Q: What does PBE give for AlHfTaO₆ (Fdd2)?
A: The magnetization M is 0.00 μB/atom.

Task: estimate the PBE result for Ca₅UC₄ (C2).
Answer: magnetization M 0.00 μB/atom